Simulation summary

r2SCAN+rVV10 gives zinc-blende-type Al$_{0.67}$Sc$_{0.33}$N alloyed with La at a cation fraction of 12.5% (stress-free, one quasi-random Al26Sc16La6N48 cell) a cell volume per cation of 25.47 Å³.
r2SCAN+rVV10 predicts that wurtzite-structure AlN containing 16.7 at.% magnesium and 8.33 at.% tantalum relative to total cations ((0001) film at 0% biaxial strain, one quasi-random Al36Mg8Ta4N48 cell, uniform polarization reversal through the layered hexagonal structure) has a V/N$_{cation}$ at the transition state of 19.39 Å³, a c/a ratio in the transition-state geometry of 1.393 and a computed band-gap energy (at the transition state) of 0.77 eV.
r2SCAN+rVV10 predicts that polar orthorhombic (Pca21) ZrO2 with Sr on 3.12% of the cation sites and compensating vacancies on 1.56% of the O sites ((111) film at -1% biaxial strain, one quasi-random Zr31SrO63 cell) has a cell volume per cation of 33.76 Å³, an average polar anion displacement relative to the fluorite structure of 0.289 Å and a half the trace of the in-plane stress tensor (tensile positive) of -3.7 GPa.
r2SCAN+rVV10 predicts that ZrO$_{2}$ (polar orthorhombic Pca2₁) doped with Al on 12.5% of the cation sublattice and charge-balanced by vacancies on 3.12% of O sites (stress-free, one quasi-random Zr28Al4O62 cell, uniform polarization reversal with oxygen crossing the cation planes, through Pbcm) (remark: the polar phase is strongly distorted) has a V/N$_{cation}$ at the transition state of 32.64 Å³ and a computed band-gap energy (at the transition state) of 3.95 eV.
r2SCAN+rVV10 predicts that polar orthorhombic (Pca21) ZrO2 with Ce on 12.5% of the cation sites, with the dopants clustered on neighbouring sites (stress-free, Zr28Ce4O64 cell, lowest unconstrained path found for polarization reversal in 32 formula units) has a V/N$_{cation}$ at the transition state of 34.81 Å³ and a computed band-gap energy (at the transition state) of 2.50 eV.
r2SCAN+rVV10 gives wurtzite-structure AlN containing 12.5 at.% zinc and 4.17 at.% molybdenum relative to total cations (stress-free, one quasi-random Al40Zn6Mo2N48 cell, uniform polarization reversal through the layered hexagonal structure) a V/N$_{cation}$ at the transition state of 20.15 Å³ and a c/a ratio in the transition-state geometry of 1.285.
r2SCAN+rVV10 gives tetragonal (P42/nmc) HfO2 with Si on 3.12% of the cation sites (stress-free, one quasi-random Hf31SiO64 cell) a cell volume per cation of 32.86 Å³.
r2SCAN+rVV10 predicts that Ge-doped tetragonal ZrO$_{2}$ (P42/nmc) with 6.25% of the cation sites substituted (clamped to the polar phase's (001) plane at +3% biaxial strain, in its own lowest orientation, one quasi-random Zr30Ge2O64 cell) (remark: the tetragonal cell is distorted, and is tetragonal only on average) has a cell volume per cation of 35.51 Å³ and a half the trace of the in-plane stress tensor (tensile positive) of 4.2 GPa.
r2SCAN+rVV10 predicts that polar orthorhombic (Pca21) ZrO2 with Ca on 3.12% of the cation sites, compensating vacancies on 1.56% of the O sites and uncompensated vacancies on 3.12% of the O sites (stress-free, one quasi-random Zr31CaO61 cell) has a cell volume per cation of 33.95 Å³ and an average polar anion displacement relative to the fluorite structure of 0.277 Å.
r2SCAN+rVV10 predicts that wurtzite GaN containing 8.33 at.% scandium relative to total cations ((0001) film at 0% biaxial strain, one quasi-random Ga44Sc4N48 cell) has a cell volume per cation of 23.08 Å³, a c-to-a ratio of 1.619, a mean u parameter of 0.3784 and a half the trace of the in-plane stress tensor (tensile positive) of 0.0 GPa.
r2SCAN+rVV10 predicts that Hf$_{0.5}$Zr$_{0.5}$O$_{2}$ (polar orthorhombic Pca2₁) doped with Be on 9.38% of the cation sublattice and charge-balanced by vacancies on 4.69% of O sites (stress-free, one quasi-random Zr15Hf14Be3O61 cell) has a cell volume per cation of 33.21 Å³ and an average polar anion displacement relative to the fluorite structure of 0.223 Å.
r2SCAN+rVV10 predicts that wurtzite GaN containing 33.3 at.% scandium relative to total cations ((0001) film at +1% biaxial strain, one quasi-random Ga32Sc16N48 cell, lowest unconstrained path found for polarization reversal in 48 formula units) has a V/N$_{cation}$ at the transition state of 24.90 Å³, a c/a ratio in the transition-state geometry of 1.554 and a computed band-gap energy (at the transition state) of 2.52 eV.
r2SCAN+rVV10 predicts that Al$_{0.75}$Sc$_{0.25}$N in the NaCl (B1) structure containing 8.33% gallium on the metal sites (stress-free, one quasi-random Al32Sc12Ga4N48 cell) has a cell volume per cation of 18.31 Å³.
r2SCAN+rVV10 gives ZrO$_{2}$ (polar orthorhombic Pca2₁) doped with Sc on 6.25% of the cation sublattice and charge-balanced by vacancies on 1.56% of O sites ((111) film at 0% biaxial strain, one quasi-random Zr30Sc2O63 cell, uniform polarization reversal through the tetragonal structure) a V/N$_{cation}$ at the transition state of 33.87 Å³ and a computed band-gap energy (at the transition state) of 4.23 eV.
r2SCAN+rVV10 predicts that Ga$_{0.75}$Sc$_{0.25}$N in the NaCl (B1) structure containing 4.17% gadolinium on the metal sites (stress-free, one quasi-random Ga34Sc12Gd2N48 cell) has a cell volume per cation of 20.31 Å³.
r2SCAN+rVV10 predicts that scandium-doped Hf$_{0.5}$Zr$_{0.5}$O$_{2}$, antipolar orthorhombic phase (Pbca), 6.25% of cation sites doped, 1.56% of oxygen sites vacant as compensation (clamped to the polar phase's (111) plane at +3% biaxial strain, in its own lowest orientation, one quasi-random Hf15Zr15Sc2O63 cell) has a cell volume per cation of 34.49 Å³ and a half the trace of the in-plane stress tensor (tensile positive) of 10.3 GPa.
r2SCAN+rVV10 predicts that wurtzite GaN containing 8.33 at.% yttrium relative to total cations ((0001) film at -3% biaxial strain, one quasi-random Ga44Y4N48 cell) has a cell volume per cation of 22.61 Å³, a c-to-a ratio of 1.696, a mean u parameter of 0.3700 and a half the trace of the in-plane stress tensor (tensile positive) of -12.6 GPa.
r2SCAN+rVV10 predicts that wurtzite AlN containing 4.17 at.% boron relative to total cations ((0001) film at +3% biaxial strain, one quasi-random Al46B2N48 cell, lowest unconstrained path found for polarization reversal in 48 formula units) has a V/N$_{cation}$ at the transition state of 21.36 Å³, a c/a ratio in the transition-state geometry of 1.541 and a computed band-gap energy (at the transition state) of 4.04 eV.
r2SCAN+rVV10 predicts that polar orthorhombic (Pca21) Hf$_{0.5}$Zr$_{0.5}$O$_{2}$ with Sn on 6.25% of the cation sites ((001) film at +2% biaxial strain, one quasi-random Hf15Zr15Sn2O64 cell) has a cell volume per cation of 34.53 Å³, an average polar anion displacement relative to the fluorite structure of 0.247 Å and a half the trace of the in-plane stress tensor (tensile positive) of 7.6 GPa.
r2SCAN+rVV10 predicts that aluminum- and titanium-doped Pca2_1 HfO$_{2}$ with the two dopants on 6.25% and 3.12% of the cation sites respectively and 1.56% of the O sites vacant for charge compensation (stress-free, one quasi-random Hf29Al2TiO63 cell, uniform polarization reversal with the polar and spacer layers swapping roles) has a V/N$_{cation}$ at the transition state of 34.54 Å³ and a computed band-gap energy (at the transition state) of 3.80 eV.
r2SCAN+rVV10 gives rock salt Al0.83Sc0.17N with compensating vacancies on 4.17% of the cation sites and compensating vacancies on 4.17% of the N sites (stress-free, one quasi-random Al38Sc8N46 cell) a cell volume per cation of 17.69 Å³.
r2SCAN+rVV10 predicts that wurtzite ZnO containing 33.3 at.% strontium relative to total cations (stress-free, one quasi-random Zn32Sr16O48 cell) has a cell volume per cation of 28.00 Å³, a c-to-a ratio of 1.566 and a mean u parameter of 0.3889.
r2SCAN+rVV10 predicts that wurtzite GaN with Lu on 16.7% of the cation sites ((0001) film at -1% biaxial strain, one quasi-random Ga40Lu8N48 cell, lowest unconstrained path found for polarization reversal in 48 formula units) has a V/N$_{cation}$ at the transition state of 24.34 Å³, a c/a ratio in the transition-state geometry of 1.664 and a computed band-gap energy (at the transition state) of 2.15 eV.
r2SCAN+rVV10 gives polar orthorhombic (Pca21) ZrO$_{2}$ with Ti on 6.25% of the cation sites ((001) film at -1% biaxial strain, one quasi-random Zr30Ti2O64 cell) a cell volume per cation of 33.14 Å³, an average polar anion displacement relative to the fluorite structure of 0.294 Å and a half the trace of the in-plane stress tensor (tensile positive) of -4.4 GPa.
r2SCAN+rVV10 gives Gd/Ta co-substituted Pca2₁ ZrO$_{2}$ (Gd on 12.5% of cation sites, Ta on 12.5% of cation sites) (stress-free, one quasi-random Zr24Gd4Ta4O64 cell, uniform polarization reversal through the tetragonal structure) (remark: 4f levels left out) a V/N$_{cation}$ at the transition state of 34.59 Å³ and a computed band-gap energy (at the transition state) of 4.23 eV.
r2SCAN+rVV10 predicts that antipolar orthorhombic (Pbca) Hf0.5Zr0.5O2 with Si on 6.25% of the cation sites (clamped to the polar phase's (001) plane at 0% biaxial strain, in its own lowest orientation, one quasi-random Hf15Zr15Si2O64 cell) has a cell volume per cation of 33.54 Å³ and a half the trace of the in-plane stress tensor (tensile positive) of 3.4 GPa.
r2SCAN+rVV10 predicts that (In, Ta):Hf$_{0.5}$Zr$_{0.5}$O$_{2}$, antipolar orthorhombic Pbca, In/(all cations) = 6.25%, Ta/(all cations) = 6.25% (stress-free, one quasi-random Hf14Zr14In2Ta2O64 cell) has a cell volume per cation of 33.17 Å³.
r2SCAN+rVV10 predicts that tetragonal (P42/nmc) ZrO2 with Y on 12.5% of the cation sites and compensating vacancies on 3.12% of the O sites, with the dopants clustered on neighbouring sites (stress-free, Zr28Y4O62 cell) has a cell volume per cation of 33.87 Å³.
r2SCAN+rVV10 predicts that polar orthorhombic (Pca21) ZrO2 with Si on 6.25% of the cation sites ((111) film at 0% biaxial strain, one quasi-random Zr30Si2O64 cell, uniform polarization reversal with the polar and spacer layers swapping roles) has a V/N$_{cation}$ at the transition state of 33.76 Å³ and a computed band-gap energy (at the transition state) of 4.41 eV.
r2SCAN+rVV10 predicts that wurtzite-structure GaN containing 12.5 at.% magnesium and 12.5 at.% hafnium relative to total cations (stress-free, one quasi-random Ga36Mg6Hf6N48 cell, lowest unconstrained path found for polarization reversal in 48 formula units) has a V/N$_{cation}$ at the transition state of 24.28 Å³, a c/a ratio in the transition-state geometry of 1.602 and a computed band-gap energy (at the transition state) of 1.91 eV.
r2SCAN+rVV10 predicts that wurtzite AlN with Sc on 50% of the cation sites ((0001) film at +1% biaxial strain, one quasi-random Al24Sc24N48 cell) has a cell volume per cation of 23.81 Å³, a c-to-a ratio of 1.377, a mean u parameter of 0.4336 and a half the trace of the in-plane stress tensor (tensile positive) of 1.3 GPa.
r2SCAN+rVV10 gives GaN in the NaCl (B1) structure containing 8.33% indium on the metal sites (stress-free, one quasi-random Ga44In4N48 cell) a cell volume per cation of 19.22 Å³.